First-principles data

Calculations on a free-standing 1.19 nm thick (111) film of Au (Fm-3m, #225) (5 atomic layers, with 6.8 O atoms/nm² adsorbed in an ordered layer on the top face, 300 K, current along [1-21]) with RPBE on rescaled r²SCAN geometries (remark: not checked against measurements; partly reconstructed from the ideal cut) yield a ballistic conductance divided by width (Gb/W) of 9.35 G₀/nm, a ballistic electrical conductance divided by cross-section area of 0.597 ×10¹⁵ S/m², a per-area ballistic conductance ratio (G/A)/(G/A)_bulk of 0.715, a CRTA conductivity divided by the bulk value at identical τ of 0.554 and a ballistic conductance normalized to the clean-film value in the same crystallographic direction of 0.713.
With PBEsol on rescaled r²SCAN geometries, we obtain for a free-standing 0.7 nm thick (100) film of Ru2 Si1 (Pnma, #62) (16 atomic layers, both faces Ru-terminated and cut 0.18 Å above the next Si layer, 300 K, current along [001]) (remark: not checked against measurements; functionals differ widely on its moments) a ballistic conductance divided by width (Gb/W) of 3.28 G₀/nm, a ballistic electrical conductance divided by cross-section area of 0.363 ×10¹⁵ S/m², a per-area ballistic conductance ratio (G/A)/(G/A)_bulk of 0.664 and a CRTA conductivity divided by the bulk value at identical τ of 0.373.